{"compound": "Ti3Ir", "space_group": "Immm", "method": "r²SCAN", "plasma frequency ω_p [eV]": 3.72, "Fermi velocity v_F (rms) [×10⁵ m/s]": 3.11, "resistivity–mean free path product (ρλ) [×10⁻¹⁶ Ω m²]": 12.0, "ħω_p,min [eV]": 2.99, "maximum plasma energy ħω_p [eV]": 4.06, "ρ_0λ along the best axis [×10⁻¹⁶ Ω m²]": 9.91}
{"compound": "Nb3Si4Y2", "space_group": "P41212, no. 92", "method": "r²SCAN", "bulk modulus K [GPa]": 146}
{"compound": "HHfN", "space_group": "F-43m, no. 216", "method": "r²SCAN", "average Hf Bader charge [e]": 2.42, "average N Bader charge [e]": -1.77, "average H Bader charge [e]": -0.65}
{"compound": "Pt5RhSc2", "space_group": "Pbam, no. 55", "method": "r²SCAN", "imaginary part of the dielectric constant due to interband transitions at 0.5 eV": 22, "imaginary part of the dielectric constant due to interband transitions at 0.75 eV": 41, "imaginary part of the dielectric constant due to interband transitions at 1 eV": 30, "imaginary part of the dielectric constant due to interband transitions at 1.25 eV": 21, "imaginary part of the dielectric constant due to interband transitions at 1.5 eV": 20, "imaginary part of the dielectric constant due to interband transitions at 2 eV": 22}
{"compound": "As2LaNi2Sr", "space_group": "P-3m1, no. 164", "method": "r²SCAN", "formation enthalpy [eV per atom]": -1.04}
{"compound": "Sc3Cu4Ge2Si2", "space_group": "Immm", "method": "r²SCAN", "ρλ product along the least favorable axis [×10⁻¹⁶ Ω m²]": 52.8}
{"compound": "AcS6Tb3", "space_group": "P21/m, no. 11", "method": "HSE", "remark": "4f levels left out", "calculated smallest direct band-gap energy E_g,dir [eV]": 1.94, "calculated SOC-corrected band gap [eV]": 1.91, "calculated min. direct gap (incl. SOC) [eV]": 1.91}
{"compound": "ScZr2NiCu2In3", "space_group": "Amm2", "method": "r²SCAN", "bulk modulus −V(∂P/∂V) [GPa]": 115}
{"compound": "Bi2GdIO4", "space_group": "P4/mmm, no. 123", "method": "r²SCAN", "average Gd Bader charge [e]": 2.21, "average Bi Bader charge [e]": 1.83, "average O Bader charge [e]": -1.31, "average I Bader charge [e]": -0.65}
{"compound": "K3O8P2Sc", "space_group": "P-3, no. 147", "method": "r²SCAN", "mean K Bader volume [Å3]": 18.4, "mean Sc Bader volume [Å3]": 8.4, "mean P Bader volume [Å3]": 2.8, "mean O Bader volume [Å3]": 15.8}
{"compound": "Cl6PbRb2Tl2", "space_group": "C2/m, no. 12", "method": "r2SCAN+rVV10", "Rb 4p PDOS per atom integrated over occupied states": 6.0, "mean energy of the filled rubidium 4p states measured from the valence band edge [eV]": -9.40, "Tl 6s PDOS per atom integrated over occupied states": 1.9, "mean energy of the filled thallium 6s states measured from the valence band edge [eV]": -3.28, "Tl 6p PDOS per atom integrated over occupied states": 0.7, "Pb 6s PDOS per atom integrated over occupied states": 2.0}
{"compound": "Co4Pd9Ti11", "space_group": "Cmmm, no. 65", "method": "r²SCAN", "nearest-neighbour bond length d(Ti–Co) [Å]": 2.38, "nearest-neighbour bond length d(Ti–Pd) [Å]": 2.66, "nearest-neighbour bond length d(Co–Pd) [Å]": 2.70}